First-principles data

[DFT (PBEsol)] SrPtF6 (space group Fm-3m, cubic), +4.5% isotropic strain within the (001) plane: strain-induced change in total energy = 27.32 meV atom⁻¹, avg. in-plane stress (+ = tension) = 4.251 GPa
[r2SCANh] Y4AlSiNO8 (space group P21/c, monoclinic): theoretical minimum vertical band gap = 5.292 eV
[DFT (r2SCAN)] CuNbO3 (space group P21/c), -0.8% biaxial strain in the (100) plane: strong-absorption onset (α = 10 μm⁻¹) = 1.609 eV, R(589 nm) = 34.06 %, refractive index at 589 nm = 3.129, extinction coefficient at 589 nm = 1.390, refractive index at 193 nm = 2.027, extinction coefficient at 193 nm = 1.449
[PET-MAD-S 1.6 (machine-learned potential)] Na2MgHgF6 (space group R3, rhombohedral), R3 configuration, 77% heteroatomic pairs: volume per atom = 13.3 A^3/atom
[hybrid DFT (HSE06)] BaScRhO6 (space group P-31c, trigonal), -3% isotropic strain within the (0001) plane: theoretical bandgap = 0.00 eV
[hybrid DFT (HSE06)] Ti6Al2O (space group P-3m1, trigonal), pressure: 6 GPa: theoretical bandgap = 0.00 eV
[SevenNet-l3i5 (machine-learned potential)] PdNi6In3Sn2 (space group P-3m1, trigonal) (remark: without LO-TO splitting): highest-frequency Γ mode without LO–TO splitting = 206 cm⁻¹
[DFT (PBEsol)] Ti4Pt5Pd (space group P4/mmm, tetragonal): volume per atom = 14.9 A^3/atom
[r2SCAN+rVV10] TiSiC2 (space group Pmm2, orthorhombic): crystallographic density Dx = 3.693 g/cm³, average distance from each atom to its closest neighbor = 1.784 Å, lattice parameter a = 2.574 Å, length of lattice vector b = 2.976 Å, lattice constant c = 5.867 Å, average distance from the Ti site to its 4 nearest neighbors = 2.351 Å
[DFT (PBEsol)] UPt2Ge2 (space group I4/mmm, tetragonal): volume per atom = 17.7 A^3/atom
[PBE0@PBE] Tl3Ga3Se4Te2, sheet (remark: doubtful): EA = 4.12 eV
[DFT (r2SCAN)] BaMgMnO4 (space group I4mm, tetragonal) (remark: doubtful): harmonic mean of the directional hole effective masses = 1.424 mₑ
[SCAN] SrSnS3 (space group Pm-3m): near-Fermi-level density of states (DOS, window half-width ≈ 0.2 eV) = 0.404 states/eV per atom
[DFT (r2SCAN)] HgTl2PbBr4 (space group C2/m), -0.5% biaxial strain in the (100) plane: theoretical minimum vertical band gap = 2.591 eV
[r2SCAN+SOC] Au2SbSe (space group R-3m) (remark: doubtful: it includes the strain energy of another functional's geometry): ΔHf = -0.02 eV/atom
[DFT (PBEsol)] La2Rh4FeAs3 (space group P-4m2, tetragonal): crystallographic density Dx = 9.087 g/cm³, average distance from each atom to its closest neighbor = 2.596 Å, lattice parameter a = 4.179 Å, lattice constant c = 10.15 Å, average distance from the Fe site to its 4 nearest neighbors = 2.445 Å